DFT results

compound & symmetry & case & method & remark & result \\
\hline
InAlP$_{2}$ & P$\bar{4}$m2, #115 & K$_\text{i}$, with the pure elements as reservoirs & r2SCAN with HSE06 band edges & a lower state may be missing; not checked against measurements & ΔH$_{f}$ (E$_{F}$ = E$_{VBM}$ + E$_{g}$/2) 2.66 eV; ground-state defect charge for E$_{F}$ − E$_{V}$ = E$_{g}$/2 1 e \\
amorphous mixed oxide of indium, gallium and zinc in the atomic proportions 3:2:1 & - & O atom (bonded to 1 In and 2 Ga; to 2 In and 2 Ga without the defect; 2.32 Å from the defect) at an O vacancy holding two H (charge 0; as two H on metals; the missing O was bonded to 2 In, 1 Ga and 1 Zn; nearest metals Zn at 1.7 Å, Ga at 2.0 Å, In at 2.8 Å, In at 2.8 Å and In at 3.2 Å) & LAK on r2SCAN geometries & such values missed their lab check; a learned potential made the glass; includes a lasting rearrangement of the glass & ¹⁷O quadrupolar coupling constant C_Q 3.62 MHz \\
AlN & - & (S$_\text{N}$ + Ti$_\text{Al}$) complex, charge 0, spin 1, about C3v symmetry, nucleus: Al with 4 N at 1.89 to 1.93 Å, 4.35 Å from the atom with the most spin & DFT-HSE06 & the isotropic part lacks core polarization & smallest-magnitude principal component of A(²⁷Al) -2.20 MHz; intermediate-magnitude principal value of the ²⁷Al hyperfine tensor -2.20 MHz; ²⁷Al principal hyperfine constant A$_{ii}$ (largest in magnitude) -2.31 MHz \\
aqueous reaction Si(NHSiH$_{3}$)(NH$_{2}$)$_{2}$-NH$_{2}$ + HF + H$_{3}$PO$_{4}$ (Si–N cleavage, silicon nitride cluster model) & - & 3 further explicit waters, etchant at 1 mol/L, its parts already together, associative path & ωB97M-V/SMD//B3LYP-D4 & this method missed its lab check; in ωB97M-V/SMD it lies below a neighboring minimum, so is no barrier from that side & G(TS3, H transfer) − G(isolated reactants) at 25 °C -82.0 kJ mol⁻¹ \\
AlH(CH$_{3}$)$_{2}$ adsorbed on the PF$_{3}$-precovered Al-terminated RuAl(100) surface (1.9 PF$_{3}$/nm²) & - & 1.07 nm² cell & rev-vdW-DF2 & it may split as it lands & q$_{ads}$ (Bader) -0.27 e; adsorbate-induced work function change -0.16 eV; highest harmonic wavenumber of the adsorbate 3007 cm^-1 \\
zinc-blende GaP & F-43m & Si on Ga's site next to a vacancy of Ga, charge 0, spin 1, about Cs symmetry & PBEsol on HSE06 geometries & - & total spin-up minus spin-down population of the Ga atoms 0.24 electrons; total spin-up minus spin-down population of the P atoms 1.76 electrons; total spin-up minus spin-down population of the Si atoms 0.00 electrons \\
atomic Cl on the Ti(0001) surface & - & 1.9 Cl atoms/nm², most stable site & r2SCAN+rVV10 on rescaled rev-vdW-DF2 geometries & the same calculation in rev-vdW-DF2 missed its lab check on pure metals; magnetic, but relaxed without spin & E$_{ads}$(Cl) with μ_Cl = E(HCl, g) − ½ E(H$_{2}$, g), negative if exothermic -3.15 eV \\
aluminum on the hafnium site near the interface of a-HfO$_{2}$ on a-Al$_{2}$O$_{3}$ & - & 5.5 Å into the amorphous HfO2 from interface 2, at a site bonded to 6 O & DFT-r2SCAN & one site in one model; shallow levels aren't counted & lowest-formation-energy charge state with the Fermi level at the valence band edge of amorphous HfO$_{2}$ 0.00 e; most stable charge state when E$_{F}$ lies at the CBM of a-HfO$_{2}$ -1 e \\